the reaction CH2CHO* + O* → CHCHO* + OH* on Mo(321) by harmonic transition-state theory on RPBE//rev-vdW-DF2 => log10 of the forward rate constant in s⁻¹ (200 °C, per site at unit coverages) -1.1, log10 of the forward rate constant in s⁻¹ (300 °C, per site at unit coverages) 1.4, log10 of the forward rate constant in s⁻¹ (400 °C, per site at unit coverages) 3.1, log10 of the backward rate constant in s⁻¹ (300 °C, per site at unit coverages) 2.5
amorphous Al2O3 with 7.2 OH/nm², reaction O-H* + MoOF4 → O-MoOF3* + HF at a full inhibitor layer of acetylacetone (enol) (bound by Hacac + OH* → C5H7O2* + H2O; 3.6 per nm²), less one molecule per cell,, surface cell area 1.11 nm², p = 10 Pa by transition-state theory on HSE06-D3(BJ)//r2SCAN+rVV10 (remark: not checked against measurements; from a constrained structure, not a true saddle; one patch of a glass that a learned potential made; the slab has a lower form; the top may be a constrained point on the way into the layer; with estimated vibrations) => log10 of the net rate per site in s⁻¹, ignoring competing reactions (250 °C) 2.6, log10 of the net rate per site in s⁻¹, ignoring competing reactions (400 °C) 1.8, log10 of the net rate per site in s⁻¹, ignoring competing reactions (550 °C) 1.4
platinum (Fm-3m, #225), (111) cleavage through a layer of interstitial H, hydrogen sheet concentration 3.72/nm², equivalent to 1 in every 4 primitive planar cells, neutral supercell, split at an interlayer distance of 2.27 Å by PBEsol on rescaled r2SCAN geometries (remark: not checked against measurements) => relaxed work of separation (both faces together) 3.07 J/m²
gas-phase dissociative ionization e⁻ + SiH2(vinyl) → SiH2⁺ + C2H3 + 2 e⁻ by CCSD(T)//ωB97X-D3(BJ) (remark: not checked against measurements) => thermochemical threshold energy at 0 K 12.26 eV